WS$_{2}$ (tungsten disulphide) (P6$_{3}$/mmc, #194) (uniaxial ε_[1$\bar{1}$00] = +1.5%, ε$_{⊥}$ = 0) was studied in GFN1-xTB (tight binding), where its average electron effective mass equals 0.57 mₑ.
Within LDA, Sc$_{3}$YB$_{2}$N$_{6}$ (Cm, #8) is found to have an average electron effective mass of 1.25 mₑ.
Within PBEsol+D3, Mg2CdZn3O6 (P3m1) (+1% biaxial strain in the (11-20) plane) is found to have an average electron effective mass of 0.24 mₑ.
Within PW91, matlockite-type BaFBr (P4/nmm, #129) is found to have an average electron effective mass of 0.54 mₑ.
ScPb$_{2}$NbO$_{6}$ (Amm2, #38) ((001) in-plane biaxial strain of -1%) was studied in BLYP (remark: doubtful), where its average electron effective mass equals 1.03 mₑ.
Cs$_{2}$S$_{3}$ (dicesium trisulfide) (Cmc2$_{1}$, #36) was studied in GLLB-SC, where its average electron effective mass equals 0.78 mₑ.
Be2ZnH6 (C222) was studied in r2SCAN, where its average electron effective mass equals 0.55 mₑ.
Within PBEsol, Mg4Ga2O7 (P63/mmc) is found to have an average electron effective mass of 0.29 mₑ.
pyrochlore-type lanthanum zirconate (uniaxial ε_[111] = +1%, ε$_{⊥}$ = 0) was studied in PBEsol, where its average electron effective mass equals 0.97 mₑ.
Within PBEsol, β-quartz germania is found to have an average electron effective mass of 0.38 mₑ.
HfCl4 (P2/c) (-0.5% uniaxial strain along [001]) was studied in PBE+D3(BJ), where its average electron effective mass equals 2.59 mₑ.
Within LDA, ordered MoS$_{0.5}$Se$_{1.5}$ (P3m1, #156) (uniaxial ε_[0001] = +3.6%, ε$_{⊥}$ = 0) is found to have an average electron effective mass of 0.71 mₑ.
Within PBE, ordered Ti$_{0.5}$Zr$_{0.5}$GeO$_{4}$ (I$\bar{4}$m2, #119) (remark: doubtful) is found to have an average electron effective mass of 3.61 mₑ.
Al4PSbAs2 (I-4) was studied in PBEsol (remark: doubtful), where its average electron effective mass equals 0.28 mₑ.
Within PBE+D4, ordered Ga$_{0.5}$Al$_{0.5}$P$_{0.25}$As$_{0.75}$ (Cm, #8) (uniaxial ε_[100] = +2%, ε$_{⊥}$ = 0) is found to have an average electron effective mass of 0.08 mₑ.
Within PBE, ScBa$_{2}$NbO$_{6}$ (P4/mmm, #123) ((001) in-plane biaxial strain of +1.5%) (remark: doubtful) is found to have an average electron effective mass of 0.47 mₑ.
Ga$_{4}$Al$_{2}$P$_{3}$As$_{3}$ (Cm, #8) (+1% [010] uniaxial strain) was studied in PBE, where its average electron effective mass equals 0.09 mₑ.
Within MS2, ordered Si$_{0.5}$Ge$_{0.5}$ (C2/c, #15) (at 2 GPa) (remark: doubtful) is found to have an average electron effective mass of 0.26 mₑ.
Cs$_{4}$Au$_{6}$S$_{5}$ (P31m, #157) ((0001) in-plane biaxial strain of +1.5%) was studied in PBEsol, where its average electron effective mass equals 0.72 mₑ.
AgAu$_{7}$O$_{4}$ (P2/m, #10) was studied in PBEsol (remark: doubtful), where its average electron effective mass equals 0.79 mₑ.
Within GLLB-SC, ordered Mo$_{0.5}$W$_{0.5}$O$_{3}$ (P4mm, #99) ((110) in-plane biaxial strain of +2.4%) (remark: doubtful: the cells may differ in a second way, such as a distortion that only some of them made, so their differences needn't come from the stated change) is found to have an average electron effective mass of 0.39 mₑ.
wurtzite gallium(III) phosphide (P6$_{3}$mc, #186) (+2.4% [11$\bar{2}$0] uniaxial strain) was studied in r2SCAN+D4, where its average electron effective mass equals 0.33 mₑ. In experiments on unstrained GaP (zincblende, F-43m), the electron mass is 0.35 m_e (X minimum).
SiO$_{2}$ (silicon dioxide) (C2/c, #15) ((001) in-plane biaxial strain of -1.5%) was studied in PBE, where its average electron effective mass equals 0.53 mₑ. When SiO2 (amorphous) is measured, the electron mass is 0.5 m_e (film, tunnelling effective mass, thermally grown thin oxide, Fowler-Nordheim tunnelling).
ordered SrZr$_{0.5}$Ti$_{0.5}$O$_{3}$ (Pmm2, #25) was studied in GLLB-SC, where its average electron effective mass equals 1.88 mₑ.
ordered In$_{0.75}$Al$_{0.25}$P$_{0.5}$As$_{0.5}$ (Cm, #8) was studied in r2SCAN, where its average electron effective mass equals 0.08 mₑ.
Within PBEsol, Mg$_{2}$SiMoO$_{7}$ (Cm, #8) is found to have an average electron effective mass of 3.96 mₑ.
TiRuO$_{3}$ (R3c, #161) (at 5 GPa) was studied in PW91, where its average electron effective mass equals 1.28 mₑ.
Within LDA, Zr$_{3}$N$_{2}$O$_{3}$ (Cmc2$_{1}$, #36) is found to have an average electron effective mass of 1.15 mₑ.
Within r2SCAN+rVV10, ZrO2 (Pca21) (-1.6% uniaxial strain along [001]) (remark: doubtful) is found to have an average electron effective mass of 1.31 mₑ.
Within PBEsol, ScTaO4 (P21) (+4.5% biaxial strain in the (100) plane) is found to have an average electron effective mass of 1.43 mₑ.
Within mBJ, ordered Hf$_{0.5}$Ti$_{0.5}$O$_{2}$ (Pc, #7) (lattice fixed to that of HfZrO$_{4}$) (remark: doubtful) is found to have an average electron effective mass of 2.75 mₑ.
SnWO5 (I4mm) was studied in r2SCAN, where its average electron effective mass equals 1.34 mₑ.